Calculated properties

Task: estimate the r2SCAN result for Zn2SnPbAs2Sb2 (Fmm2).
Answer: calculated density 6.071 g/cm³ and average distance from each atom to its closest neighbor 2.583 angstrom

Q: What does r2SCAN give for NbCoNi (Cmcm)?
A: The calculated density is 9.102 g/cm³, the average distance from each atom to its closest neighbor is 2.447 angstrom, the unit-cell parameter a is 3.868 angstrom, the b lattice parameter is 8.293 angstrom, the cell length c is 4.790 angstrom and the average distance from the Nb site to its 15 nearest neighbors is 2.809 angstrom.